First-principles data

Q: What does r2SCAN meta-GGA give for ZrNiAl-type SnPdLa?
A: The DOS within ~0.2 eV of E$_F$ is 0.285 states/eV per atom.

Task: estimate the SevenNet-0 (machine-learned potential) result for CuNi$_3$Co$_6$ in Amm2, orthorhombic.
Answer: Hill shear modulus 65.28 GPa, Young's modulus E in the Hill approximation 172.8 GPa, VRH Poisson's ratio 0.324, longitudinal wave velocity of the polycrystalline aggregate 5.280 km/s, transverse elastic wave velocity in the polycrystal 2.694 km/s and Debye characteristic temperature from elastic data 404.7 K

Q: What does DFT (PBEsol) give for In4BiSb3O8 in R-3m (remark: doubtful)?
A: The DOS within ~0.4 eV of E$_F$ is 0.178 states/eV per atom.

Task: estimate the r2SCAN meta-GGA result for a (010)-oriented surface of HgAgRbSe$_2$ in C2/m, monoclinic (thickness t = 8.8 Å).
Answer: specific surface energy 0.20 J/m²